Q: What does r2SCAN+U shifted to the HSE06 gap give for strontium chromium fluoride (SrCrF6) (C2/m)?
A: The refractive index n at 23° from [100] (λ = 589 nm) is 1.60, the RI at 589 nm (along b) is 1.69 and the n(589 nm) at 36° from c is 1.70.

Task: estimate the r2SCAN+rVV10 result for In(IO3)3 (R-3).
Answer: elastic stiffness constant C11 85.6 GPa, elastic stiffness constant C12 34.1 GPa, elastic stiffness constant C13 24.6 GPa, elastic stiffness constant C33 53.3 GPa, elastic stiffness constant C44 22.6 GPa and elastic stiffness constant C14 -3.6 GPa

Task: estimate the r2SCAN result for intermetallic BaSrSn3 (Cmcm).
Answer: formation energy per atom -0.68 eV/atom

Task: estimate the r2SCAN+rVV10 shifted to the HSE06 gap result for C13H9FO3 (P-1).
Answer: direct absorption onset at α = 1 μm⁻¹ 4.13 eV, calculated onset energy in excess of the band gap E_g 0.11 eV, direct absorption onset at α = 10 μm⁻¹ 4.15 eV, direct optical absorption coefficient α at λ = 589 nm 0.00 per μm and ideal solar cell efficiency η (thickness L = 0.5 μm, direct absorption) 0.0 %